First-principles data

Task: estimate the SevenNet-l3i5 (machine-learned potential) result for As substituting for Te (6-fold site) in Te4O9 [R-3] (1 in 8) (remark: doubtful: it includes the strain energy of another functional's geometry).
Answer: substitution energy E_sub 0.09 eV

Q: What does DFT (r2SCAN) give for monoclinic AgCd₂GaSe₄ [Cm]?
A: The formation energy per atom is -0.60 eV atom⁻¹.